| compound | symmetry | system | theory | result |
|---|---|---|---|---|
| Sc3Si5 | P31m | neutral Si-on-Sc antisite, 24-atom cell, Sc-rich | DFT-r2SCAN | formation energy 4.73 eV |
| W2Ru5Co | Amm2 | Ta substituting for W (site 1 of 2), 1 in 8 | DFT-PBEsol | substitution energy -0.34 eV |